First-principles data

Cd₃Sn₂SeTe₄ (#107)
functional: PET-OMAD-S (machine-learned potential)
remark: without LO-TO splitting
highest zone-center phonon: 152 cm⁻¹

MgZnSe2 (P-4m2), +1.5% shear strain between [100] and [001]
functional: HSE06
theoretical band gap: 2.88 eV

InSiS₃ (#12)
functional: r2SCAN+D3(BJ)
hole mass (harmonic mean over directions): 1.165 m_e

Mg₂LaZnP₃ (#194)
functional: r2SCAN+SOC
theoretical band gap: 0.78 eV

CsKPtH2 (R3m)
functional: PBEsol
lowest optical phonon at the zone centre (negative if imaginary): 58.20 cm⁻¹
mean electronic relative permittivity: 3.471
long-wavelength refractive index (mean over directions): 1.863
birefringence (extraordinary less ordinary index): -0.095

Ca₂LaAgF₈ (#139)
functional: r²SCAN
static dielectric constant: 8.3

rocksaline MgMoN₂
functional: PET-MAD-S 1.6+D3(BJ) (machine-learned potential)
formation energy: -1.17 eV per atom

ScAgZn2 (F-43m)
functional: r²SCAN
electron-phonon coupling constant λ: 0.454
electrons' mean free path at 300 K: 6.346 nm

CuIn₄Sb (#12)
functional: HISS+SOC
density of states within about 0.2 eV of the Fermi level: 0.342 states/eV per atom

Ag₂GeTe₂S (#36), at 3 GPa
functional: r²SCAN
lattice constant a: 12.88 Å
lattice constant b: 7.291 Å
lattice constant c: 6.742 Å
density: 6.040 g/cm³
mean distance to the nearest neighbour: 2.430 Å
shortest distance from Ge to its first shell of neighbours: 2.289 Å

Ag₄CuAl₅ (#187)
functional: HSE06
formation energy: -0.06 eV per atom

chalcopyrite lithium indium telluride
functional: PBEsol
theoretical band gap: 1.47 eV
experimental value: band gap 1.5 eV (tetragonal, direct)

LaPd2In (R-3m)
functional: HSE06
density of states within about 0.2 eV of the Fermi level: 0.438 states/eV per atom
mean Fermi velocity: 6.680 10⁵ m/s
shear modulus (Hill average): 31.12 GPa
Young's modulus (Hill average): 82.42 GPa
elastic constant C11: 140.4 GPa
elastic constant C12: 69.42 GPa

BaHgAsH (#129), -1% biaxial strain in the (001) plane
functional: PET-MAD-S 1.6 (machine-learned potential)
volume: 23.2 Å³ per atom

ordered In₀.₅Ga₀.₂₅Al₀.₂₅P (#82)
functional: PBEsol
highest zone-centre vibration of the computed cell: 427.9 cm⁻¹
energy of mixing from In3AlP4 and Ga3AlP4 in the I-42m structure: 2.496 meV/atom

TiO₃ (#63)
functional: rVV10
remark: without LO-TO splitting
highest zone-center phonon: 920 cm⁻¹

YVS4 (P-1), at 2 GPa
functional: rVV10
volume: 22.9 Å³ per atom

Ni3Sn-type Sc₃In
functional: MVS
density of states within about 0.2 eV of the Fermi level: 1.547 states/eV per atom

ordered Rb₀.₅Na₀.₅ZnSb (#164)
functional: GAM
elastic constant C13: 5.92 GPa
elastic constant C33: 25.95 GPa
elastic constant C44: 7.85 GPa
Poisson's ratio (Hill average): 0.227
longitudinal speed of sound in a polycrystal: 3.172 km/s
transverse speed of sound in a polycrystal: 1.884 km/s

Rb₂YScSe₄ (#10), +1.2% uniaxial strain along [001]
functional: evGW@r2SCAN
theoretical smallest direct gap: 3.794 eV

Cd₂Cu (#139)
functional: PBEsol
remark: without LO-TO splitting
highest zone-center phonon: 165 cm⁻¹

In₅As₃SO₂ (#25), +1.6% uniaxial strain along [100]
functional: PBEsol
volume: 26.2 Å³ per atom

CaNb2Ru3 (P4/mmm)
functional: PET-OMat-S (machine-learned potential)
formation energy: -0.15 eV per atom

Ti₃Cu (#223), on the lattice of Ti3Au
functional: EAM (force field)
remark: without LO-TO splitting
highest zone-center phonon: 362 cm⁻¹

As4Te3SeCl4 (P1)
functional: HSE06+D3(BJ)
hole mass (harmonic mean over directions): 0.464 m_e
shear modulus (Hill average): 10.02 GPa
Young's modulus (Hill average): 26.16 GPa
highest zone-centre vibration of the computed cell: 265.0 cm⁻¹
Poisson's ratio (Hill average): 0.306

thallous nitrate (#160)
functional: MACE-MPA-0 (machine-learned potential)
remark: doubtful: it relaxed to a cell whose proportions differ from the given one's by over 8%
bulk modulus: 20 GPa
experimental value: TlNO3 (Pnma): bulk modulus 23.5 GPa

AuZnAl4 (I41/amd)
functional: PBEsol
density of states within about 0.4 eV of the Fermi level: 0.240 states/eV per atom
shear modulus (Hill average): 52.49 GPa
Young's modulus (Hill average): 133.2 GPa
elastic constant C11: 146.2 GPa
elastic constant C12: 72.69 GPa
elastic constant C13: 71.21 GPa

ZnGeN2 (P63/mmc)
functional: r²SCAN
lowest optical phonon at the zone centre (negative if imaginary): -67.97 cm⁻¹

ordered Ga₀.₇₅Al₀.₂₅Sb₀.₅As₀.₅ (#25)
functional: PET-MAD-S 1.6 (machine-learned potential)
bulk modulus: 57 GPa

ordered Ba₂ZnSb₁.₅P₀.₅ (#8), on the lattice of Ba4Zn2As3P
functional: PBEsol0
theoretical smallest direct gap: 1.405 eV

Ba2SiGeO6 (P21)
functional: LDA
theoretical band gap: 3.88 eV

BaSr₂Al₂MoO₉ (#164)
functional: r²SCAN
formation energy: -3.03 eV per atom